Calculations on rhombohedral ordered Ga0.75Al0.25P in R3m (uniaxial [0001] strain of -2.4%) with DFT (r2SCAN) yield a strain energy per atom of 6.565 meV per atom and an axial stress under uniaxial loading (tensile positive) of -4.197 GPa.
Calculations on half-Heusler CoVGe with rSCAN yield an enthalpy of formation of -0.4 eV/atom.